Within PBEsol, Hg2Pb3SSe4 (R3m) is found to have a ΔEf of -0.24 eV/atom.

Within r2SCAN, Ba3GeO5 (P-43m) is found to have a ΔEf of -2.71 eV/atom.

Au2ScInS4 (P2221) was studied in r2SCAN (remark: doubtful: it includes the strain energy of another functional's geometry), where its ΔEf equals -0.79 eV/atom.

LaIrCu (Imma) was studied in r2SCAN, where its ΔEf equals -0.50 eV/atom.

Within MACE-MPA-0 (machine-learned potential), TaIr2Co (Amm2) is found to have a ΔEf of -0.50 eV/atom.

Au2CuZn (P4/mmm) was studied in PBEsol, where its ΔEf equals -0.15 eV/atom.

V2Cu5Ni (P-4m2) was studied in mBEEF, where its ΔEf equals 0.09 eV/atom.

Within r2SCAN, UFeGa (P-62m) (remark: doubtful) is found to have a ΔEf of -0.16 eV/atom.

RhCuF6 (C2/m) (C2/m order with 33% unlike pairs) was studied in r2SCAN (remark: doubtful: it includes the strain energy of another functional's geometry), where its ΔEf equals -1.69 eV/atom.

Within LAK, C4H6S (C2/c) (remark: doubtful: it includes the strain energy of another functional's geometry) is found to have a ΔEf of -0.05 eV/atom.

C12H8AgN5O3 (C2) was studied in r²SCAN+D3(BJ), where its ΔEf equals -0.01 eV/atom.

In7P4As3 (R3m) was studied in MACE-MPA-0 (machine-learned potential), where its ΔEf equals -0.23 eV/atom.

Within MACE-MPA-0 (machine-learned potential), Mg5PdIn (P4/mmm) is found to have a ΔEf of -0.27 eV/atom.

La3Cu2Ga2 (C2/m) was studied in r²SCAN+SOC (remark: doubtful: it includes the strain energy of another functional's geometry), where its ΔEf equals -0.45 eV/atom.

B7AlAs2Sb6 (Pm) was studied in LDA (remark: doubtful: it includes the strain energy of another functional's geometry), where its ΔEf equals 0.36 eV/atom.

Within PBEsol, Mg2SnZnO4 (P2/m) is found to have a ΔEf of -1.82 eV/atom.